First-principles data

compound & space group & system & method & result \\
\hline
rhombohedral CaSrNI & R-3m, rhombohedral & (11-20)-oriented surface, 3.9 Å thick film & HSE06 & mean distance to the closest neighbouring atom 2.554 Å; separation of the film's two opposite outermost atomic planes 3.001 Å; minimum atomic pair distance r_min 2.228 Å \\
tetragonal SnAuSb2 & I-42d, tetragonal & indium substitutional on tin, sublattice concentration 1/8 & MACE-MPA-0 (machine-learned potential) & substitution energy 0.0 eV \\
monoclinic MnCuSrSe3 & P21/m, monoclinic & (010)-oriented surface, 3.9 Å thick film & HSE06 & max. atomic spin moment ms 4.110 μ_B \\
cubic ordered Sr0.125Ca0.875 & Fm-3m, cubic & lanthanum substitutional on strontium, sublattice concentration 1/4 & r2SCAN & substitution energy 0.3 eV \\